Compound; Symmetry; System; Functional; Remark; Result
SiH3Cl(ads) on Ir(111); -; -; rev-vdW-DF2; some starts fell apart, so it may be short-lived; "change in zero-point vibrational energy (ZPVE) upon adsorption 0.01 eV; adsorbate net charge from Bader charge analysis 0.08 e; ΔΦ upon adsorption (1 adsorbate per 1.03 nm²) -0.81 eV; harmonic ν_max of the adsorbate 2212 cm^-1"
Cu; Fm-3m; impurity-diffusion jump of one gallium atom into a neighboring copper vacancy, jump vector (0, 0.5, 0.5) in fractional coordinates, jump length 2.53 Å; LAK + a wind-force scattering model; the same calculation in r2SCAN missed its lab check; wind effective charge–resistivity product K for current along the hop direction (negative if the atom is pushed with the electrons) -198 μΩ·cm
glassy CaMgSi2O6; -; reaction Si-O + H2O → Si-OH + H-O of one molecule with one Si-O bond, scission of one typical 1.59 Å bond, first shell of attacked Si: 4 O, of departing O: 1 Si + 2 Ca, O-centered angles involving this bond 129° and 130°; r²SCAN+rVV10; "barely checked against measurements; a learned potential made the glass; other bonds change too; probably about 0.2 eV too low, to judge by coupled cluster on molecules; the search is unsure in glasses with a metal; the highest of 2 saddles; includes the molecule's move from another atom, where it may react more easily; the attacked bond doesn't fully break; a higher saddle may lie on the way"; reaction barrier measured from the molecule's most stable state beside the bond 1.80 eV
NHN(ads) → NH(ads) + N(ads) on the Rh(211) surface; -; -; optB88-vdW//rev-vdW-DF2; the same calculation in rev-vdW-DF2 missed its lab check; Ea from the adsorbed reactant 0.46 eV